amorphous HfO2 with 6.7 F per nm², reaction MoOCl4 → MoOCl3* + Cl* (with one of the surface's O pulled off it and onto the Mo in the product's settled form), 1.19 nm² cell, gas at 10 Pa / transition-state theory on HSE06-D3(BJ)//r2SCAN+rVV10 (remark: r2SCAN+rVV10 missed its lab check on sticking probabilities; a lower path may exist; an unconfirmed saddle; one patch of a glass that a learned potential made; the product can fall back, so it assumes a further step that takes 1 s; the slab has a lower form; with estimated vibrations) / log10 of net reaction events per site per second at 150 °C, disregarding competing reactions 1.0 / log10 of net reaction events per site per second at 250 °C, disregarding competing reactions 3.2 / log10 of net reaction events per site per second at 350 °C, disregarding competing reactions 3.8 / log10 of net reaction events per site per second at 450 °C, disregarding competing reactions 2.2
methylated amorphous SiO2 (a model of SiOCH), with 2.8 Si-CH3 and 1.4 OH per nm², carrying the product of O-H* + Mo(MeCp)(CO)2(NO) → O-Mo(CO)2(NO)* + MeCpH, reaction Mo(CO)2(NO)* + H2 → Mo(CO)(NO)(H2)* + CO, 1.45 nm² surface unit cell / r2SCAN+rVV10 (remark: not checked against measurements; one patch of a glass that a learned potential made; the slab may have a lower form) / reaction energy with the products still adsorbed, referenced to the separated reactants 1.26 eV / reaction energy from the separated reactants to the separated products 1.36 eV / product desorption energy 0.10 eV
W(110) with a (2×1) overlayer of 0.5 ML O in threefold hollow sites, reaction [C2H6N]* + Ru(EtCp)2 → EtCp* + [C2H6N]Ru(EtCp) (Ru(EtCp)2 = bis(ethylcyclopentadienyl)ruthenium) at a full inhibitor layer of (dimethylamino)trimethylsilane (bound by SiMe3(NMe2) → SiC3H9* + C2H6N*; 1.2 per nm²), 1.70 nm² surface unit cell, gas-phase pressure of 10 Pa / transition-state theory on rev-vdW-DF2//r2SCAN+rVV10 (remark: not checked against measurements; an inhibitor lifts off the surface, over an unknown barrier; from a constrained structure, not a true saddle; the final products' energy is unknown; with estimated vibrations) / log10 of net reaction events per site per second at 150 °C, disregarding competing reactions -35.4 / log10 of net reaction events per site per second at 250 °C, disregarding competing reactions -28.9 / log10 of net reaction events per site per second at 350 °C, disregarding competing reactions -24.3
bare (100) face of TiN, Mo(CO)6 adsorbed on a full inhibitor layer of trimethoxy(propyl)silane (bound by Si(nPr)(OMe)3 → SiC5H13O2* + CH3O*; 1.7 per nm²), less one molecule per cell,, 1.78 nm² surface unit cell / r2SCAN+rVV10 (remark: the adsorbed precursor has a lower state, perhaps behind a barrier) / closest O···Ti contact, O of the molecule to Ti of the surface 2.29 Å / elevation of the precursor's Mo above the highest non-hydrogen atom of the undisturbed layer 0.1 Å / net charge of the adsorbed molecule by Bader charge analysis -0.59 e